Hf(OMe)4 adsorbed on Si0.5Ge0.5(100)-(2×1), with one H on each dimer atom, coverage 0.82 per nm², reacted: its Hf on 1 Ge, 1 of its O on 1 Si, inserted into a surface bond, and in the surface 1 Ge-Si bond opened by rev-vdW-DF2//r2SCAN+rVV10 (remark: not checked against measurements; one random arrangement of the alloy; counts from the monomer, though the vapour can be largely dimers; other products may be lower) → reactive adsorption energy from the gas (negative if exothermic) -0.49 eV
gaseous SiF3(OMe)⁻, doublet, anion of: trifluoro(methoxy)silane by ωB97X-D3(BJ) (remark: the ion is at best metastable) → highest Hirshfeld spin population on one F atom 0.11, Hirshfeld spin population on the methoxo ligand 0.20
gaseous InCl2(PH3)⁻, singlet, anion of: dichloro(phosphine)indium by ωB97X-D3(BJ) → Hirshfeld charge on the In atom 0.02 e, least positive Hirshfeld charge on one Cl atom -0.50 e, most positive Hirshfeld charge on one Cl atom -0.48 e, Hirshfeld charge on the phosphine ligand -0.04 e
reaction 2/3 Al(CH3)3(g) + MoI4(g) → Mo(s) + 2/3 AlI3(g) + 2 CH3I(g) by optB88-vdW//rev-vdW-DF2 (remark: this method missed its lab check, putting depositions too far uphill) → electronic reaction energy -0.65 eV, reaction free energy with each gas at 1 bar (200 °C) -1.04 eV, reaction free energy with each gas at 1 bar (300 °C) -1.12 eV, reaction free energy with each gas at 1 bar (400 °C) -1.20 eV
α-quartz SiO2 (space group P3221), interstitial C, charge 0, C1 symmetry by DFT (r2SCAN) → bond length C-O (at the defect) 1.231 Å, net spin moment 0 μB
β-Si3N4(0001) with 6.0 NH2 and 6.0 NH per nm², band of the antisymmetric deformation of CH3 bonded to C (mixed with the antisymmetric deformation of CH3 bonded to N; scissor of CH2 bonded to C and N; 7 modes per cell) at the reacting site after the step N-H* + Hf(NEtMe)4 → N-Hf(NEtMe)3* + HNEtMe, 1.5 nm² cell by rev-vdW-DF2 (remark: such values missed their lab check in r2SCAN+rVV10; the product may have lower forms) → harmonic wavenumber (intensity-weighted mean) 1438 cm-1
cleavage of the Si–F bond in the Si(SiH3)3–F cluster model of halogen-etched silicon by OH⁻ in aqueous solution, 2 further explicit waters, etchant at 1 mol/L, associative path by ωB97M-V/C-PCM//B3LYP-D4 (remark: this method missed its lab check; the change with temperature is unreliable; rough, as its top isn't a saddle) → log10 of the Eyring rate per bond in s⁻¹ (80 °C, 1 mol/L of etchant) 5.7
wurtzite ZnO with Sr on 16.7% of the cation sites, stress-free, one quasi-random Zn40Sr8O48 cell, single domain by DFT (PBEsol) (remark: not checked against measurements) → piezoelectric constant e33 1.29 C/m², piezoelectric constant e31 -0.63 C/m², piezoelectric constant e15 -0.47 C/m², piezoelectric constant e31,f of a clamped film -1.40 C/m²
the gas-phase silylation Ga(C2H5)3 + SiH4 → Ga(C2H5)2(SiH3) + C2H6 by PW6B95-D3(BJ)//ωB97X-D3(BJ) (remark: not checked against measurements) → activation enthalpy at 298 K (from separated reactants, singlet path) 124.5 kJ/mol
the gas-phase dissociation Ti(NEtMe)3⁻ → Ti(NEtMe)2⁻ + NEtMe by ωB97M-V//ωB97X-D3(BJ) (remark: not checked against measurements; spin-contaminated) → dissociation energy at 0 K 3.33 eV
isolated slab with 6 metal-atom layers built from bulk P42/nmc Hf0.5Zr0.5O2 in the (001) orientation, indexed on a 3.6 × 3.6 × 5.2 Å cell, Hf and Zr in alternate planes, 1×2 cell, bare by HSE06 on r2SCAN+rVV10 geometries (remark: not checked against measurements; it may have no barrier to the lower form; only metastable; the k-mesh can miss a band edge) → electron affinity (from the bulk band edge, mean of both faces) 3.00 eV
amorphous In-Ga-Zn-O (In:Ga:Zn = 1:3:2), O atom (neighbours Ga at 1.92 Å (which has 4 O), In at 2.17 Å (5 O), In at 2.22 Å (6 O), In at 2.47 Å (6 O)), defect-free, quenched sample 1, 1 eV broadening, energy scale calibrated to ZnO's measured peak by r2SCAN with a full core hole (remark: not checked against measurements; a learned potential made the glass) → peak cross-section of the O K-edge absorption (1st of 3 peaks) 1.23 Mb, peak cross-section of the O K-edge absorption (2nd of 3 peaks) 0.71 Mb, peak cross-section of the O K-edge absorption (3rd of 3 peaks) 0.63 Mb
gas-phase dissociative electron attachment e⁻ + Te(vinyl)Cl → Te(vinyl) + Cl⁻ by ωB97M-V//ωB97X-D3(BJ) (remark: not checked against measurements) → thermochemical threshold energy at 0 K -1.01 eV
[In(NH3)2(H2O)4]3+ in water, octahedral, singlet by ωB97M-V/SMD//B3LYP-D4 with no outer waters → intrinsic atomic orbital charge on In 1.71 e, mean intrinsic atomic orbital charge per ammonia ligand 0.28 e, mean intrinsic atomic orbital charge per water ligand 0.18 e, intrinsic atomic orbital charge on the most positive H 0.444 e
amorphous InGaZnO4 of low density (5.24 g/cm³), Ga atom (bonded to 4 O; 3.27 Å from the defect) at interstitial H (charge +1; as a hydroxyl; nearest metals Ga at 2.4 Å, Zn at 2.4 Å, In at 3.1 Å, Ga at 3.3 Å and Ga at 3.3 Å) by LAK on r2SCAN geometries (remark: such values missed their lab check; a learned potential made the glass) → quadrupole coupling C_Q of ⁷¹Ga -18.5 MHz
Mo3Al (space group Pm-3n), free-standing 0.68 nm thick (100) film, 5 atomic layers, both faces Al/Mo-terminated, 300 K, current along the more conductive in-plane <100> axis by PBEsol + non-self-consistent spin-orbit coupling on rescaled r2SCAN geometries (remark: not checked against measurements; functionals differ widely on its moments) → ballistic conductance per width 7.22 G₀/nm, ballistic conductance per cross-sectional area 0.827 ×10¹⁵ S/m², ratio to the bulk's ballistic conductance per area 1.49, ratio to the bulk's conductivity (at the same constant relaxation time) 1.53